Computed values

Task: estimate the r²SCAN+rVV10 result for La4AgO7 in C2/m.
Answer: G 54 GPa and elastic modulus 142 GPa

Task: estimate the DFT-r2SCAN result for LaSbS3 in Pna21.
Answer: G 20 GPa and elastic modulus 52 GPa

Task: estimate the r²SCAN+rVV10 result for Cl4Cs6O in R-3c, no. 167.
Answer: G 9 GPa and elastic modulus 22 GPa

Q: What does DFT-r2SCAN give for Mn2O8V3 in C2/m, no. 12?
A: The G is 52 GPa and the elastic modulus is 141 GPa.

Task: estimate the DFT-r2SCAN result for Sc3In2Te6 in C2/m.
Answer: G 22 GPa and elastic modulus 54 GPa

Task: estimate the r²SCAN+rVV10 result for BaSnF6 in R-3.
Answer: G 29 GPa and elastic modulus 74 GPa

Task: estimate the r²SCAN+rVV10 result for NiO15V9 in P-1, no. 2.
Answer: G 76 GPa and elastic modulus 207 GPa

Task: estimate the r²SCAN+rVV10 result for beta-aluminium titanate in Cmcm, no. 63.
Answer: G 106 GPa and elastic modulus 271 GPa
Measurements on Al2TiO5 (Cmcm) find a Young's modulus of 13 GPa.

Q: What does DFT-PBEsol give for IrZr2 in I4/mcm, no. 140?
A: The G is 31 GPa and the elastic modulus is 85 GPa.

Task: estimate the DFT-PBEsol result for As8MgO32Sr3Zr4 in Cm, no. 8.
Answer: G 27 GPa and elastic modulus 70 GPa

Q: What does DFT-r2SCAN give for B6Pt12Sc in Cmc21, no. 36?
A: The G is 45 GPa and the elastic modulus is 127 GPa.

Task: estimate the r²SCAN+rVV10 result for CdPSbSn in Cc, no. 9.
Answer: G 25 GPa and elastic modulus 65 GPa

Q: What does r²SCAN+rVV10 give for A15 IrNb3?
A: The G is 114 GPa and the elastic modulus is 294 GPa.

Task: estimate the DFT-r2SCAN result for MgTi3 in Pm-3m, no. 221.
Answer: G 49 GPa and elastic modulus 123 GPa

Task: estimate the DFT-r2SCAN result for Ag3HfTe4 in P-43m, no. 215.
Answer: G 4 GPa and elastic modulus 10 GPa

Task: estimate the DFT-r2SCAN result for Ag3GaMg2 in Cmmm, no. 65.
Answer: G 24 GPa and elastic modulus 66 GPa

Q: What does r²SCAN+U give for Ba8LaCr7F40 in P1?
A: The G is 23 GPa and the elastic modulus is 59 GPa.

Q: What does DFT-r2SCAN give for Hf2Pb in P63/mmc, no. 194?
A: The G is 51 GPa and the elastic modulus is 132 GPa.

Q: What does r²SCAN+rVV10 give for Al8CoIn3Sb12 in P1, no. 1?
A: The G is 23 GPa and the elastic modulus is 60 GPa.

Q: What does DFT-r2SCAN give for IrNiTm in Imma, no. 74?
A: The G is 70 GPa and the elastic modulus is 186 GPa.

Q: What does DFT-r2SCAN give for La2LiS3 in C2/m, no. 12?
A: The G is 29 GPa and the elastic modulus is 74 GPa.

Q: What does DFT-r2SCAN give for Hf2LiN3 in Cmcm, no. 63?
A: The G is 63 GPa and the elastic modulus is 163 GPa.

Task: estimate the r²SCAN+rVV10 result for 2H-barium cobaltite.
Answer: G 39 GPa and elastic modulus 104 GPa

Task: estimate the DFT-PBEsol result for La3Ni4O2P4 in I4/mmm, no. 139.
Answer: G 59 GPa and elastic modulus 151 GPa

Q: What does DFT-r2SCAN give for BeCdGe2P4 in I-42m, no. 121?
A: The G is 52 GPa and the elastic modulus is 129 GPa.

Task: estimate the r²SCAN+rVV10 result for Bi2La5Si2 in Cmce, no. 64.
Answer: G 22 GPa and elastic modulus 58 GPa

Q: What does DFT-r2SCAN give for Fe2Hf3Si3 in Cmcm, no. 63?
A: The G is 101 GPa and the elastic modulus is 250 GPa.

Task: estimate the DFT-r2SCAN result for Y24Al7RuO48 in Cm.
Answer: G 69 GPa and elastic modulus 179 GPa

Q: What does DFT-r2SCAN give for Ca2HKO9Si3 in P-1, no. 2?
A: The G is 48 GPa and the elastic modulus is 123 GPa.

Q: What does r²SCAN+rVV10 give for AuB4C16N16Zn in C2/m, no. 12?
A: The G is 7 GPa and the elastic modulus is 19 GPa.

Q: What does DFT-r2SCAN give for Ca3Ga3Zn2 in Cmcm, no. 63?
A: The G is 33 GPa and the elastic modulus is 81 GPa.

Q: What does DFT-r2SCAN give for CoMn2Sn in Imm2, no. 44?
A: The G is 43 GPa and the elastic modulus is 113 GPa.